Simulation summary

rev-vdW-DF2 gives CF₃C(O)CO(ads) → CC(CF₃)O(ads) + O(ads) on the Ir(100) surface a length of the breaking O-C bond in the transition state of 1.99 Å, an abs(ν_imag) at the TS, rigid slab of 355 1/cm, a total net Bader charge of the adsorbed species in the TS geometry of -1.29 e and a ZPE correction to the forward barrier of -0.06 eV.

RPBE on r2SCAN geometries predicts that the recoil ejection of SiCl from the surface of Cl-modified (100) Si (2×1 reconstruction, starting termination of one H per dimer atom, 1.7 Cl-for-H substitutions per nm²) (whole SiCl group kicked along the outward surface normal, 3 Si–Si bonds to the surface, group's Si atom 1.95 Å below the topmost atom, 1.18 nm² cell, 0 K) (remark: the same calculation in r2SCAN missed its lab check on differences between elements' cohesive energies) has a rigid separation energy of neutral SiCl from the surface (no atoms relaxed) of 5.52 eV.

HISS predicts that O-deficient site (V_O) with added H close to the a-Hf₀.₅Zr₀.₅O₂/a-SiO₂ interface (1.2 Å from interface 1 on the amorphous Hf₀.₅Zr₀.₅O₂ side) (remark: one site in one model; a nearby site is lower; a lower state of another sort isn't counted; a lower structure may be missing; the passivant doesn't stay bonded at the defect; includes a wider rearrangement of the stack; not checked against measurements) has an energy of reaction for passivation, atoms referenced to H₂ molecules, Fermi energy at midgap of a-Hf₀.₅Zr₀.₅O₂ (negative = exothermic) of -1.09 eV.

HSE06 on r2SCAN geometries predicts that an O atom (bonded to 3 In and 1 Zn at 2.10 to 2.30 Å) in a-InZnO (In:Zn = 2:1) (pristine, quenched model 7) (remark: such values missed their lab check; a learned potential made the glass) has a C_Q(¹⁷O) of 1.37 MHz.